DFT results

## reaction Rh(MeCp)(chd)* → Rh(MeCp)* + chd* on Rh(211) precovered with 1.7 (MeCp) per nm², 1.78 nm² cell, chd: 1,3-cyclohexadiene
r2SCAN+rVV10//rev-vdW-DF2 results
remark: the same calculation in rev-vdW-DF2 missed its lab check on clean surfaces' barriers; the layer has a lower arrangement that the search missed; DFT didn't follow the whole path; the slab's lower magnetic state isn't used
transition-state energy relative to the gas-phase reactant: -1.62 eV

## CH3CH(CH3)OH* dissociation to CH3C(CH3)OH* + H* on F/Ru(0001) with 11.8 F atoms/nm², surface cell area 1.02 nm²
r2SCAN+rVV10//rev-vdW-DF2 results
remark: the same calculation in rev-vdW-DF2 missed its lab check on clean surfaces' barriers; the barrier may be too high, as the path starts above the reactants' lowest state; the barrier may be too low, as DFT didn't follow the whole path; any barrier to entering the layer is left out
transition-state energy relative to the gas-phase reactant: -0.43 eV

## CH3OH* → CH3O* + H* on Ir(211) already carrying 9.1 × 10¹⁴ CO/cm², surface cell area 1.09 nm²
r2SCAN+rVV10//rev-vdW-DF2 results
remark: the same calculation in rev-vdW-DF2 missed its lab check on clean surfaces' barriers; any barrier to entering the layer is left out
transition-state energy relative to the gas-phase reactant: 0.00 eV

## the reaction Si2H6* → SiH3SiH2* + H* on Si-terminated NbSi2(10-12) precovered with 16.3 F per nm², 1.53 nm² cell
optB88-vdW//rev-vdW-DF2 results
remark: the same calculation in rev-vdW-DF2 missed its lab check on clean surfaces' barriers; the layer has a lower arrangement that the search missed; the surface itself rearranges; the layer rearranges into a higher form than its reference, and a lower one may exist; may include a further rebuilding of the surface
transition-state energy relative to the gas-phase reactant: 1.27 eV